Calculated properties

2H-CuFeO2 (P63/mmc) was studied in r2SCAN+U, where its strain at the best match to Co(0001) that keeps its symmetry equals 6.1 %.